DFT results

formula & symmetry & functional & Sommerfeld coefficient γ [mJ/(mol K²)] \\
\hline
tetragonal PtSrGeSb$_2$ & I4mm & PBEsol with the coupling to phonons & 8.47 \\